First-principles data

Compound, Symmetry, System, Functional, Remark, Result
SrWN3, C2/m, at 600 K, r²SCAN, -, a-axis lattice thermal conductivity 2.7 W/(m·K); b-axis lattice thermal conductivity 5.3 W/(m·K); phonon thermal conductivity parallel to c 3.8 W/(m·K)
HfNiSi, Pnma, -, r2SCAN with spin–orbit coupling, "The undoped crystal's own electrons and holes change the coefficient by 10 μV/K or more up to 10²⁰ per cm³ at 300 K, up to 10²¹ at 600 K and up to 10²¹ at 900 K, and the second set's often at heavier doping and lower temperature too. Those values, of which some even have their sign reversed, hang on the overlap, and on giving electrons and holes the same relaxation time. HSE06 gives these bands no gap", intrinsic σ/τ along c at 300 K 22 ×10¹⁸ per Ω m s; intrinsic σ/τ along c at 600 K 28 ×10¹⁸ per Ω m s; intrinsic σ/τ along c at 900 K 38 ×10¹⁸ per Ω m s
Ca2CuO2Br2, I4/mmm, -, r2SCAN+rVV10, -, distance between the nearest copper and oxygen atoms 1.92 angstrom; distance between the nearest calcium and oxygen atoms 2.47 angstrom; distance between the nearest copper and bromine atoms 2.95 angstrom
RuBi4I2, I4/m, -, HSE06 with spin–orbit coupling, -, Seebeck coefficient along a at zero doping and T = 600 K -490 μV/K; Seebeck coefficient along a at zero doping and T = 900 K -383 μV/K; Seebeck coefficient along c at zero doping and T = 600 K -459 μV/K; Seebeck coefficient along c at zero doping and T = 900 K -358 μV/K
Mn(SO4)F, C2/c, -, r2SCAN+U, -, volume per atom 12 Å3/atom
Nowotny–Juza LiZnN, -, n-type carriers, r2SCAN with spin–orbit coupling, -, thermoelectric power at 600 K and a carrier density of 1e+18 cm⁻³ -343 μV/K; thermoelectric power at 600 K and a carrier density of 1e+19 cm⁻³ -163 μV/K; thermoelectric power at 600 K and a carrier density of 1e+20 cm⁻³ -54 μV/K
CsHoSiS4, P212121, -, r2SCAN and r2SCAN+rVV10, -, refractive index for light polarized along the a axis 2.160; nb 2.120; index of refraction for c-polarized light 1.953
As2Te5, C2/m, at 300 K, r2SCAN+rVV10, -, cubic force at classical thermal amplitudes (% of harmonic) 20; four-phonon percentage of the total scattering rate of heat-carrying phonons 13; percentage of lattice thermal conductivity from wave-like tunnelling 6
AgCuZnSnSe4, I-4, -, r2SCAN+rVV10, without LO-TO splitting, maximum zone-center phonon frequency (no LO-TO splitting) 221 cm-1
ZnAu2F8, P21/c, hole transport, HSE06 with spin–orbit coupling, "The holes are so heavy that they may hop rather than move in bands, which the calculation assumes", thermoelectric power at 900 K and a carrier density of 1e+18 cm⁻³ 864 μV/K; thermoelectric power at 900 K and a carrier density of 1e+19 cm⁻³ 666 μV/K; thermoelectric power at 900 K and a carrier density of 1e+20 cm⁻³ 467 μV/K; thermoelectric power at 900 K and a carrier density of 1e+21 cm⁻³ 267 μV/K
Cr2MoO6, P42/mnm, -, r2SCAN+U, without LO-TO splitting, maximum zone-center phonon frequency (no LO-TO splitting) 811 cm-1
KMgH3, Pm-3m, hole transport, HSE06 with spin–orbit coupling, -, thermoelectric power at 300 K and a carrier density of 1e+18 cm⁻³ 557 μV/K; thermoelectric power at 300 K and a carrier density of 1e+19 cm⁻³ 360 μV/K; thermoelectric power at 300 K and a carrier density of 1e+20 cm⁻³ 174 μV/K; thermoelectric power at 300 K and a carrier density of 1e+21 cm⁻³ 52 μV/K